First-principles data

1. Mg₆₃Zn₈GeN₄₈ (P3): DFT-r2SCAN volume 12.4 Å³ per atom